Simulation summary

Task: estimate the rev-vdW-DF2 result for Al(C2H5)Cl2* dissociation to Al(C2H5)Cl* + Cl* on the (110) face of Al-terminated D0₂₃ (ZrAl3-type) ZrAl3 (remark: this method puts whole depositions too far uphill).
Answer: energy change of the surface reaction, each species adsorbed on its own 0.01 eV

Task: estimate the r2SCAN on r2SCAN+rVV10 geometries result for the reaction Nb-O + NH3 → Nb-NH2 + H-O of one molecule with one Nb-O bond in Nb2O5 with an amorphous structure (single reaction site picked for a low TS: breaking bond 1.84 Å, first shell of attacked Nb 5 O, first shell of leaving O 2 Nb, angle at leaving atom 132°) (remark: the same calculation in r2SCAN+rVV10 missed its lab check on reaction energies; a learned potential made the glass; other bonds change too; the search is unsure in glasses with a metal).
Answer: net reaction energy E_rxn (reference: molecule in vacuum and empty glass matrix, negative values favorable) -0.89 eV

Task: estimate the optB88-vdW//rev-vdW-DF2 result for the reaction AlH(CH3)2* → AlH(CH3)* + CH3* on Al-terminated RuAl(100) precovered with 13.0 F per nm² (1.07 nm² cell) (remark: this method puts whole depositions too far uphill; the surface itself rearranges; a bond is so stretched that an adsorbate may be little more than its pieces; the layer rearranges into a higher form than its reference, and a lower one may exist).
Answer: energy change of the surface reaction, each species adsorbed on its own -1.69 eV

Task: estimate the r2SCAN+rVV10//rev-vdW-DF2 result for decomposition of surface-bound CH to atomic C and H on the aluminum-terminated (100) facet of NiAl (remark: not checked against measurements).
Answer: energy change of the surface reaction, each species adsorbed on its own -0.22 eV